- TaMoAu [Cmmm]: HSE (remark: doubtful: the cell and its end members may not have kept one structure) mixing energy relative to Ta2Au and Mo2Au in the Fmmm structure -112.1 meV atom⁻¹